{"compound": "cubic GaPtCr4S8", "space_group": "F-43m", "method": "LDA", "remark": "doubtful: it includes the strain energy of another functional's geometry", "formation energy [eV/atom]": -0.62}
{"compound": "orthorhombic Zn3Hg2CdSe6", "space_group": "Pmm2", "method": "r²SCAN", "formation energy [eV/atom]": -0.62}
{"compound": "Ba2Mg2As2O", "space_group": "I4/mmm", "method": "r²SCAN", "formation energy [eV/atom]": -1.63}
{"compound": "cubic AlCoCuTi", "space_group": "F-43m", "method": "r²SCAN", "remark": "doubtful: a missing or small moment may come from starting with too little spin, or none", "formation energy [eV/atom]": -0.39}
{"compound": "rhombohedral MgCaSe2", "space_group": "R-3m", "method": "AM05", "formation energy [eV/atom]": -1.68}
{"compound": "monoclinic Ca6SeTe3S2", "space_group": "C2", "method": "r²SCAN", "formation energy [eV/atom]": -2.12}
{"compound": "cubic AlLiRb2Cl6", "space_group": "Fm-3m", "method": "WC", "remark": "doubtful: it includes the strain energy of another functional's geometry", "formation energy [eV/atom]": -1.85}
{"compound": "monoclinic Sc3LuC2Cl4", "space_group": "Pm", "method": "r2SCAN+D3(BJ)", "formation energy [eV/atom]": -1.90}
{"compound": "TaMoNiPt", "space_group": "Pmmm", "method": "LDA", "formation energy [eV/atom]": -0.35}
{"compound": "orthorhombic Ir2CaB2", "space_group": "Fddd", "method": "MACE-MPA-0 (machine-learned potential)", "formation energy [eV/atom]": -0.67}
{"compound": "SiGe3", "space_group": "I-42d", "method": "r²SCAN", "formation energy [eV/atom]": 0.01}
{"compound": "orthorhombic CdPb3Te4", "space_group": "Pmmm", "method": "r²SCAN", "formation energy [eV/atom]": -0.47}
{"compound": "rhombohedral HgNa4Sb2", "space_group": "R-3m", "method": "r²SCAN", "formation energy [eV/atom]": -0.48}
{"compound": "trigonal Zn2MgF6", "space_group": "P-31m", "method": "RPA@r2SCAN", "formation energy [eV/atom]": -2.95}
{"compound": "trigonal Al4In2AsSb5", "space_group": "P3m1", "method": "r2SCAN+SOC", "formation energy [eV/atom]": -0.27}
{"compound": "trigonal Zn2MgSe3", "space_group": "P31m", "method": "AM05", "formation energy [eV/atom]": -0.83}
{"compound": "tetragonal NbBiO4", "space_group": "I4_1/a", "method": "r2SCAN+D3(BJ)-ATM", "formation energy [eV/atom]": -2.30}
{"compound": "trigonal HfLaSbO6", "space_group": "P312", "method": "r²SCAN", "formation energy [eV/atom]": -2.95}
{"compound": "trigonal Al3Ga5N8", "space_group": "P3m1", "method": "r²SCAN", "formation energy [eV/atom]": -1.01}
{"compound": "cubic Ni2TiMg", "space_group": "Fm-3m", "method": "LDA", "formation energy [eV/atom]": -0.31}
{"compound": "tetragonal Li2AgAsS4", "space_group": "I-42m", "method": "r²SCAN", "formation energy [eV/atom]": -0.71}
{"compound": "orthorhombic Al5PN2Sb2", "space_group": "Imm2", "method": "TPSS", "remark": "doubtful: it includes the strain energy of another functional's geometry", "formation energy [eV/atom]": -0.34}
{"compound": "rhombohedral Zn4CdS2Te3", "space_group": "R3m", "method": "PBEsol", "formation energy [eV/atom]": -0.50}
{"compound": "orthorhombic Bi3Cd2Mg2Li4Sb", "space_group": "Fmm2", "method": "r²SCAN", "formation energy [eV/atom]": -0.47}
{"compound": "tetragonal NiV", "space_group": "P4/mmm", "method": "r²SCAN", "formation energy [eV/atom]": -0.19}
{"compound": "monoclinic SrGe2Br5Cl", "space_group": "Cm", "method": "r²SCAN", "remark": "doubtful: it includes the strain energy of another functional's geometry", "formation energy [eV/atom]": -1.30}
{"compound": "tetragonal AlZn2La3", "space_group": "P4/mmm", "method": "PBEsol", "formation energy [eV/atom]": -0.29}
{"compound": "orthorhombic Li2GeSe2Te", "space_group": "Imm2", "method": "PBEsol", "formation energy [eV/atom]": -0.68}
{"compound": "BaCu2GaGe", "space_group": "I-4m2", "method": "PBEsol", "formation energy [eV/atom]": -0.23}
{"compound": "tetragonal AlIn2Ir3", "space_group": "P4/mmm", "method": "PET-OMAD-S (machine-learned potential)", "formation energy [eV/atom]": -0.33}
{"compound": "Au5Sn", "space_group": "C2/m", "method": "PET-OMAD-S (machine-learned potential)", "formation energy [eV/atom]": -0.04, "observed": "Au5Sn (ζ′, hcp, R32): formation enthalpy = -34.8 kJ/mol"}
{"compound": "trigonal VMo3Hf2C6", "space_group": "P3m1", "method": "PET-OMAD-S (machine-learned potential)", "formation energy [eV/atom]": -0.39}